BaMg2Ag9 in I41/amd by r2SCAN → theoretical E_gap 0.00 eV
zinc-blende BeTe, (110) facet by HSE06, as a correction to r²SCAN+rVV10 → HSE06 depth of the valence band maximum below the vacuum level 5.66 eV, HSE06 electron affinity of the most stable surface 2.98 eV